First-principles data

beta-CuGaO$_2$(100) slab / r2SCAN+rVV10 / semi-local DFT electron affinity (EA) 4.59 eV / ionization potential (semilocal DFT) 5.03 eV
Hf$_3$SiO$_8$(001) slab (space group I$\bar{4}$2m, tetragonal) / r2SCAN meta-GGA (remark: about 0.4 eV less on a face of like energy) / semi-local DFT electron affinity (EA) 2.92 eV / ionization potential (semilocal DFT) 8.06 eV
Cu$_2$Ga$_2$Te$_3$S(11$\bar{1}$) slab (space group C2, monoclinic) / r2SCAN+rVV10 / semi-local DFT electron affinity (EA) 4.08 eV / ionization potential (semilocal DFT) 4.89 eV
zircon-type LuVO$_4$(100) slab (space group I4$_1$/amd, tetragonal) / r2SCAN meta-GGA / semi-local DFT electron affinity (EA) 4.67 eV / ionization potential (semilocal DFT) 8.10 eV
CdIn$_4$P$_4$Se(01$\bar{1}$20) slab (space group R3m, rhombohedral) / r2SCAN+rVV10 / semi-local DFT electron affinity (EA) 4.52 eV / ionization potential (semilocal DFT) 5.41 eV
double perovskite Ba$_2$InTaO$_6$(100) slab / r2SCAN+rVV10 (remark: from the mean of two faces 2.0 eV apart) / semi-local DFT electron affinity (EA) 0.47 eV / ionization potential (semilocal DFT) 5.28 eV
AgBSe$_2$(110) slab (space group I$\bar{4}$2d, tetragonal) / r2SCAN+rVV10 / semi-local DFT electron affinity (EA) 3.34 eV / ionization potential (semilocal DFT) 5.39 eV
AlGeSe(0001) slab (space group R$\bar{3}$m, rhombohedral) / r2SCAN+rVV10 / semi-local DFT electron affinity (EA) 3.48 eV / ionization potential (semilocal DFT) 4.55 eV
MgCN2 (space group R-3m), (01-12) surface / r2SCAN+rVV10 / semi-local DFT electron affinity (EA) 1.38 eV / ionization potential (semilocal DFT) 5.62 eV
Zn$_3$TeS$_2$(010) slab (space group Cc, monoclinic) / r2SCAN+rVV10 / semi-local DFT electron affinity (EA) 3.73 eV / ionization potential (semilocal DFT) 5.80 eV
stannite Cu$_2$CdSiTe$_4$(001) slab / r2SCAN+rVV10 / semi-local DFT electron affinity (EA) 3.74 eV / ionization potential (semilocal DFT) 4.61 eV
Ga4Se3S (space group P63mc), (0001) surface / r2SCAN+rVV10 (remark: from the mean of two unlike faces) / semi-local DFT electron affinity (EA) 3.96 eV / ionization potential (semilocal DFT) 5.31 eV